crystal; case; functional; remark; surface stress along the 5.01 Å cell edge (tensile positive) [N/m]; tension-positive surface stress at right angles to the cell's 5.01 Å side [N/m]; shear surface stress abs(f12) (axis 1 along the 5.01 Å lattice vector) [N/m]
freestanding HfO2 membrane with (101) faces and 6 cation layers, derived from the polar oIII polymorph (Pca2_1); polar c axis, F⁻ adsorption on the positive face and F-for-O substitution on the negative face, 1 of each per 36 Å² surface cell; r2SCAN+rVV10; not checked against measurements; -0.38; 2.96; 0.03